Simulation summary

formula; system; theory; remark; result
amorphous Si3N4 film surface with NH2 and NH site densities of 4.3 and 4.3 nm⁻², respectively; "reaction Mo(CO)6 → MoC6O6(NH2)* (in which the surface's Si-N bond parts, with what it took from the surface in brackets) at a full inhibitor layer of octylphosphonic acid (bound by OctPO3H2 + NH2* → PC8H18O3* + NH3; 4.3 per nm²), less one molecule per cell,, in-plane cell area 1.16 nm², pressure of the gas 10 Pa"; transition-state theory on r2SCAN+rVV10; "not checked against measurements; from a constrained structure, not a true saddle; its edge-sharing tetrahedra may be unusually reactive; one patch of a glass that a learned potential made; the final products' energy is unknown; the reference layer relaxed to a lower form; the slab has a lower form; with estimated vibrations"; "log10 of the site-normalised net rate (s⁻¹) at 150 °C, parallel reactions not considered -47.2; log10 of the site-normalised net rate (s⁻¹) at 250 °C, parallel reactions not considered -38.2; log10 of the site-normalised net rate (s⁻¹) at 350 °C, parallel reactions not considered -32.1"
clean Mo(110); "reaction [C6H12BO2]* + MoO2Cl2 → Cl* + [C6H12BO2]MoO2Cl* at a full inhibitor layer of pinacolborane (bound by HBpin → BC6H12O2* + ½ H2; 2.6 per nm²), in-plane cell area 1.54 nm², pressure of the gas 10 Pa"; transition-state theory on r2SCAN+rVV10; "not checked against measurements; from a constrained structure, not a true saddle; the adsorbed precursor is ionized, so this holds only at about one per cell; the top may be a constrained point on the way into the layer; with estimated vibrations"; "log10 of the site-normalised net rate (s⁻¹) at 250 °C, parallel reactions not considered -1.8; log10 of the site-normalised net rate (s⁻¹) at 400 °C, parallel reactions not considered -1.5; log10 of the site-normalised net rate (s⁻¹) at 550 °C, parallel reactions not considered -1.3"
clean Cu(111); "reaction [C4H9S]* + Ru(tmm)(CO)3 → [C4H9S]Ru(tmm)(CO)2* + CO (Ru(tmm)(CO)3 = tricarbonyl(trimethylenemethane)ruthenium) at a full inhibitor layer of diethyl sulfide (bound by Et2S → C4H9S* + ½ H2; 2.7 per nm²), in-plane cell area 1.48 nm², pressure of the gas 10 Pa"; transition-state theory on rev-vdW-DF2//r2SCAN+rVV10; "not checked against measurements; an unconfirmed saddle; the separated products may be too high; with estimated vibrations"; "log10 of the site-normalised net rate (s⁻¹) at 150 °C, parallel reactions not considered -17.4; log10 of the site-normalised net rate (s⁻¹) at 250 °C, parallel reactions not considered -14.3; log10 of the site-normalised net rate (s⁻¹) at 350 °C, parallel reactions not considered -12.1"
bare Ru(0001); "reaction [C4H7O2]* + Ru(tmm)(CO)3 → [C4H7O2]Ru(tmm)(CO)2* + CO (Ru(tmm)(CO)3 = tricarbonyl(trimethylenemethane)ruthenium) at a full inhibitor layer of butanoic acid (bound by nPrCOOH → C4H7O2* + ½ H2; 6.3 per nm²), less one molecule per cell,, 1.57 nm² cell, gas at 10 Pa"; transition-state theory on rev-vdW-DF2//r2SCAN+rVV10; "not checked against measurements; from a constrained structure, not a true saddle; the final products' energy is unknown; with estimated vibrations"; "log10 of the site-normalised net rate (s⁻¹) at 150 °C, parallel reactions not considered -62.3; log10 of the site-normalised net rate (s⁻¹) at 250 °C, parallel reactions not considered -50.6; log10 of the site-normalised net rate (s⁻¹) at 350 °C, parallel reactions not considered -42.7"
amorphous HfO2 surface with an OH density of 6.7 nm⁻²; "reaction Hf(NMe2)4 → HfC8H24N4(H)* (in which the surface's O-H bond parts, with what it took from the surface in brackets; Hf(NMe2)4 = tetrakis(dimethylamido)hafnium) at a full inhibitor layer of (dimethylamino)dimethyl(3,3,3-trifluoropropyl)silane (bound by SiMe2(C2H4CF3)(NMe2) + H* → SiC5H10F3* + C2H7N; 1.7 per nm²), less one molecule per cell,, in-plane cell area 1.19 nm², pressure of the gas 10 Pa"; transition-state theory on ωB97M-V//r2SCAN+rVV10; "not checked against measurements; a product has no bond to the surface, and might desorb; one patch of a glass that a learned potential made; the product can fall back, so it assumes a further step that takes 1 s; with estimated vibrations"; "log10 of the site-normalised net rate (s⁻¹) at 150 °C, parallel reactions not considered -8.6; log10 of the site-normalised net rate (s⁻¹) at 250 °C, parallel reactions not considered -10.4; log10 of the site-normalised net rate (s⁻¹) at 350 °C, parallel reactions not considered -12.1"
clean Co(0001); reaction Ru(EtCp)(dmpd) → Ru(EtCp)* + dmpd* (Ru(EtCp)(dmpd) = (2,4-dimethylpentadienyl)(ethylcyclopentadienyl)ruthenium), in-plane cell area 0.84 nm², pressure of the gas 10 Pa; transition-state theory on optB88-vdW//r2SCAN+rVV10; "r2SCAN+rVV10 missed its lab check on sticking probabilities; a lower, reacted state exists; crowded by its periodic images; the product can fall back, so it assumes a further step that takes 1 s; with estimated vibrations"; "log10 of the site-normalised net rate (s⁻¹) at 150 °C, parallel reactions not considered 4.2; log10 of the site-normalised net rate (s⁻¹) at 250 °C, parallel reactions not considered 4.0; log10 of the site-normalised net rate (s⁻¹) at 350 °C, parallel reactions not considered 2.6; log10 of the site-normalised net rate (s⁻¹) at 450 °C, parallel reactions not considered 0.2"
clean W(110); "reaction AlEt3 → AlEt2* + Et* (AlEt3 = triethylaluminium) at a full inhibitor layer of aniline (bound by aniline → C6H6N* + ½ H2; 2.7 per nm²), less one molecule per cell,, in-plane cell area 1.48 nm², pressure of the gas 10 Pa"; transition-state theory on r2SCAN+rVV10; "not checked against measurements; the product can fall back, so it assumes a further step that takes 1 s; with estimated vibrations"; "log10 of the site-normalised net rate (s⁻¹) at 150 °C, parallel reactions not considered 2.3; log10 of the site-normalised net rate (s⁻¹) at 250 °C, parallel reactions not considered 2.0; log10 of the site-normalised net rate (s⁻¹) at 350 °C, parallel reactions not considered 1.8"
amorphous SiO2 with 4.1 OH per nm²; "reaction O-H* + Ru(EtCp)2 → O-Ru(EtCp)* + EtCpH (Ru(EtCp)2 = bis(ethylcyclopentadienyl)ruthenium) at a full inhibitor layer of phenol (bound by phenol + OH* → C6H5O* + H2O; 4.1 per nm²), less one molecule per cell,, 1.45 nm² cell, gas at 10 Pa"; transition-state theory on r2SCAN+rVV10; "not checked against measurements; from a constrained structure, not a true saddle; one patch of a glass that a learned potential made; the final products' energy is unknown; the slab has a lower form; with estimated vibrations"; "log10 of the site-normalised net rate (s⁻¹) at 150 °C, parallel reactions not considered -66.0; log10 of the site-normalised net rate (s⁻¹) at 250 °C, parallel reactions not considered -54.0; log10 of the site-normalised net rate (s⁻¹) at 350 °C, parallel reactions not considered -45.8"
GaN(0001) with θ(OH) = 0.75 and θ(H2O) = 0.25 per top-layer Ga atom; reaction MoF6 → MoF5* + F*, in-plane cell area 1.05 nm², pressure of the gas 10 Pa; transition-state theory on r2SCAN+rVV10; "this method missed its lab check on sticking probabilities; includes a surface proton's move; other bonds change too; the polar slab has an unscreened field; the product can fall back, so it assumes a further step that takes 1 s; the saddle may be that of another motion; the slab has a lower form; with estimated vibrations"; "log10 of the site-normalised net rate (s⁻¹) at 150 °C, parallel reactions not considered -1.6; log10 of the site-normalised net rate (s⁻¹) at 250 °C, parallel reactions not considered 1.3; log10 of the site-normalised net rate (s⁻¹) at 350 °C, parallel reactions not considered 1.2; log10 of the site-normalised net rate (s⁻¹) at 450 °C, parallel reactions not considered -0.9"
bare TiN(100); "reaction Ru(tmm)(CO)3 → Ru(tmm)(CO)2* + CO* (Ru(tmm)(CO)3 = tricarbonyl(trimethylenemethane)ruthenium) at a full inhibitor layer of pentanenitrile (bound by BuCN → C5H8N* + ½ H2; 2.8 per nm²), 1.78 nm² cell, gas at 10 Pa"; transition-state theory on optB88-vdW//r2SCAN+rVV10; "not checked against measurements; from a constrained structure, not a true saddle; its electronic state is in doubt; the product can fall back, so it assumes a further step that takes 1 s; with estimated vibrations"; "log10 of the site-normalised net rate (s⁻¹) at 150 °C, parallel reactions not considered -9.1; log10 of the site-normalised net rate (s⁻¹) at 250 °C, parallel reactions not considered -9.9; log10 of the site-normalised net rate (s⁻¹) at 350 °C, parallel reactions not considered -10.5"
bare c-TaN(100) (distorted); "reaction [C4H9O3P]H* + HfCl4 → [C4H9O3P]HfCl3* + HCl at a full inhibitor layer of butylphosphonic acid (bound by BuPO3H2 → PC4H10O3* + ½ H2; 5.2 per nm²), less one molecule per cell,, in-plane cell area 1.54 nm², pressure of the gas 10 Pa"; transition-state theory on r2SCAN+rVV10; "not checked against measurements; from a constrained structure, not a true saddle; its electronic state is in doubt; the ideal slab's distortion is peculiar to this cell; the reference layer relaxed to a lower form; with estimated vibrations"; "log10 of the site-normalised net rate (s⁻¹) at 150 °C, parallel reactions not considered -18.4; log10 of the site-normalised net rate (s⁻¹) at 250 °C, parallel reactions not considered -15.1; log10 of the site-normalised net rate (s⁻¹) at 350 °C, parallel reactions not considered -12.8"
(0001)-oriented 4H-SiC whose topmost Si atoms each carry one chemisorbed H; reaction Si-H* + Ru(tmm)(CO)3 → Si-Ru(CO)3(tmm·H)* (Ru(tmm)(CO)3 = tricarbonyl(trimethylenemethane)ruthenium), in-plane cell area 0.98 nm², pressure of the gas 10 Pa; transition-state theory on ωB97M-V//r2SCAN+rVV10; "r2SCAN+rVV10 missed its lab check on sticking probabilities; on the hexagonally stacked one of this polytype's two terraces; the product can fall back, so it assumes a further step that takes 1 s; with estimated vibrations"; "log10 of the site-normalised net rate (s⁻¹) at 150 °C, parallel reactions not considered -20.6; log10 of the site-normalised net rate (s⁻¹) at 250 °C, parallel reactions not considered -16.7; log10 of the site-normalised net rate (s⁻¹) at 350 °C, parallel reactions not considered -14.1; log10 of the site-normalised net rate (s⁻¹) at 450 °C, parallel reactions not considered -12.4"
AlN(0001) with 0.75 ML NH2 and 0.25 ML NH3 on the surface Al atoms, after the reaction N-H* + MoOF4 → N-MoOF3* + HF; reaction MoOF3* + H2 → MoHOF2* + HF, in-plane cell area 1.00 nm², pressure of the gas 10 Pa; transition-state theory on optB88-vdW//r2SCAN+rVV10; "not checked against measurements; the polar slab has an unscreened field; the precursor's own reaction is doubtful; the reference surface relaxed to a lower form"; "log10 of the site-normalised net rate (s⁻¹) at 150 °C, parallel reactions not considered -14.5; log10 of the site-normalised net rate (s⁻¹) at 250 °C, parallel reactions not considered -11.2; log10 of the site-normalised net rate (s⁻¹) at 350 °C, parallel reactions not considered -9.0; log10 of the site-normalised net rate (s⁻¹) at 450 °C, parallel reactions not considered -7.5"
amorphous WO3 with 4.1 OH per nm² (a model of tungsten's native oxide); reaction Mo(PhEt)2 → Mo(PhEt)* + PhEt (Mo(PhEt)2 = bis(ethylbenzene)molybdenum), 1.46 nm² cell, gas at 10 Pa; transition-state theory on r2SCAN+rVV10; "this method missed its lab check on sticking probabilities; a lower path may exist; an electron probably moves on adsorption; an upper limit; from a constrained structure, not a true saddle; its electronic state is in doubt; one patch of a glass that a learned potential made; the adsorbed molecule is an ion; with estimated vibrations"; "log10 of the site-normalised net rate (s⁻¹) at 150 °C, parallel reactions not considered -2.2; log10 of the site-normalised net rate (s⁻¹) at 250 °C, parallel reactions not considered 0.3; log10 of the site-normalised net rate (s⁻¹) at 350 °C, parallel reactions not considered 0.8; log10 of the site-normalised net rate (s⁻¹) at 450 °C, parallel reactions not considered 0.3"
clean Pt(111); "reaction [C4H7O]* + Hf(NMe2)4 → NMe2* + [C4H7O]Hf(NMe2)3* (Hf(NMe2)4 = tetrakis(dimethylamido)hafnium) at a full inhibitor layer of butanal (bound by butanal → C4H7O* + ½ H2; 5.4 per nm²), in-plane cell area 1.67 nm², pressure of the gas 10 Pa"; transition-state theory on r2SCAN+rVV10; "not checked against measurements; a structure isn't fully relaxed; from a constrained structure, not a true saddle; the final products' energy is unknown; the reference layer relaxed to a lower form; with estimated vibrations"; "log10 of the site-normalised net rate (s⁻¹) at 150 °C, parallel reactions not considered -33.9; log10 of the site-normalised net rate (s⁻¹) at 250 °C, parallel reactions not considered -28.6; log10 of the site-normalised net rate (s⁻¹) at 350 °C, parallel reactions not considered -24.9"
Si0.5Ge0.5(100)-(2×1), with one Cl on each dimer atom; reaction Cl* + SiH3Cl → H* + SiH2Cl2, 1.22 nm² cell, gas at 10 Pa; transition-state theory on optB88-vdW//r2SCAN+rVV10; "r2SCAN+rVV10 missed its lab check on sticking probabilities; one random arrangement of the alloy"; "log10 of the site-normalised net rate (s⁻¹) at 150 °C, parallel reactions not considered -13.4; log10 of the site-normalised net rate (s⁻¹) at 250 °C, parallel reactions not considered -10.7; log10 of the site-normalised net rate (s⁻¹) at 350 °C, parallel reactions not considered -8.9; log10 of the site-normalised net rate (s⁻¹) at 450 °C, parallel reactions not considered -7.6"
amorphous Al2O3 with 7.2 OH per nm²; reaction Ru(acac)2(CO)2 → Ru(acac)2(CO)* + CO (Ru(acac)2(CO)2 = bis(acetylacetonato)dicarbonylruthenium), 2.22 nm² cell, gas at 10 Pa; transition-state theory on rev-vdW-DF2//r2SCAN+rVV10; "this method missed its lab check on sticking probabilities; a higher saddle may lie on the way; an unconfirmed saddle; an upper limit; one patch of a glass that a learned potential made; the slab has a lower form; with estimated vibrations"; "log10 of the site-normalised net rate (s⁻¹) at 150 °C, parallel reactions not considered -14.4; log10 of the site-normalised net rate (s⁻¹) at 250 °C, parallel reactions not considered -12.3; log10 of the site-normalised net rate (s⁻¹) at 350 °C, parallel reactions not considered -10.8; log10 of the site-normalised net rate (s⁻¹) at 450 °C, parallel reactions not considered -9.7"
a-MoO3 with 4.1 OH/nm² (Mo native oxide model); "reaction O-[C6H11]* + Hf(NMe2)4 → O-Hf(NMe2)3* + [C6H11]NMe2 (Hf(NMe2)4 = tetrakis(dimethylamido)hafnium) at a full inhibitor layer of 3-hexyne (bound by hexyne + H* → C6H11*; 2.7 per nm²), in-plane cell area 1.46 nm², pressure of the gas 10 Pa"; transition-state theory on HSE06-D3(BJ)//r2SCAN+rVV10; "not checked against measurements; a higher saddle may lie on the way; a structure isn't fully relaxed; from a constrained structure, not a true saddle; its electronic state is in doubt; one patch of a glass that a learned potential made; other bonds change too; the true top may be higher; with estimated vibrations"; "log10 of the site-normalised net rate (s⁻¹) at 150 °C, parallel reactions not considered 4.1; log10 of the site-normalised net rate (s⁻¹) at 250 °C, parallel reactions not considered 4.1"
dimerized Si(100)-(2×1) surface saturated with one Cl atom per dimer atom; reaction Cl* + Si3H8 → H* + SiH(SiH3)2Cl, in-plane cell area 1.18 nm², pressure of the gas 10 Pa; transition-state theory on r2SCAN+rVV10; "this method missed its lab check on sticking probabilities; with estimated vibrations"; "log10 of the site-normalised net rate (s⁻¹) at 150 °C, parallel reactions not considered -17.2; log10 of the site-normalised net rate (s⁻¹) at 250 °C, parallel reactions not considered -14.0; log10 of the site-normalised net rate (s⁻¹) at 350 °C, parallel reactions not considered -11.9; log10 of the site-normalised net rate (s⁻¹) at 450 °C, parallel reactions not considered -10.3"
w-CoO(0001) with a bridging OH density of 5.7 × 10¹⁴ cm⁻² (Co native oxide model); reaction O-H* + HfCp(NMe2)3 → O-Hf(C5H5)(NMe2)2* + HNMe2 (HfCp(NMe2)3 = (cyclopentadienyl)tris(dimethylamido)hafnium), in-plane cell area 1.40 nm², pressure of the gas 10 Pa; transition-state theory on optB88-vdW//r2SCAN+rVV10; "r2SCAN+rVV10 missed its lab check on sticking probabilities; an upper limit; includes a rearrangement of the surface; no saddle was found; this method nearly closes the oxide's gap"; "log10 of the site-normalised net rate (s⁻¹) at 150 °C, parallel reactions not considered 4.1; log10 of the site-normalised net rate (s⁻¹) at 250 °C, parallel reactions not considered 4.1; log10 of the site-normalised net rate (s⁻¹) at 350 °C, parallel reactions not considered 4.0; log10 of the site-normalised net rate (s⁻¹) at 450 °C, parallel reactions not considered 4.0"
clean TiC(100) surface; "reaction Ru(tmm)(CO)3 → C7H5O3Ru* + H* (by C-H scission; Ru(tmm)(CO)3 = tricarbonyl(trimethylenemethane)ruthenium), in-plane cell area 1.21 nm², pressure of the gas 10 Pa"; transition-state theory on r2SCAN+rVV10; "this method missed its lab check on sticking probabilities; a lower, reacted state exists; the product can fall back, so it assumes a further step that takes 1 s; with estimated vibrations"; "log10 of the site-normalised net rate (s⁻¹) at 150 °C, parallel reactions not considered -16.9; log10 of the site-normalised net rate (s⁻¹) at 250 °C, parallel reactions not considered -14.0; log10 of the site-normalised net rate (s⁻¹) at 350 °C, parallel reactions not considered -14.2; log10 of the site-normalised net rate (s⁻¹) at 450 °C, parallel reactions not considered -14.5"
disordered RuO2 layer on Ru(0001), with 3.8 OH per nm² (a model of ruthenium's native oxide); "reaction MoCl5 → MoCl4* + Cl* at a full inhibitor layer of acetylacetone (enol) (bound by Hacac + OH* → C5H7O2* + H2O; 2.5 per nm²), less one molecule per cell,, 1.57 nm² cell, gas at 10 Pa"; transition-state theory on r2SCAN+rVV10; "not checked against measurements; a structure isn't fully relaxed; its electronic state is in doubt; one patch of a glass that a learned potential made; the product can fall back, so it assumes a further step that takes 1 s; with estimated vibrations"; "log10 of the site-normalised net rate (s⁻¹) at 250 °C, parallel reactions not considered 2.4; log10 of the site-normalised net rate (s⁻¹) at 400 °C, parallel reactions not considered 2.0; log10 of the site-normalised net rate (s⁻¹) at 550 °C, parallel reactions not considered -0.2"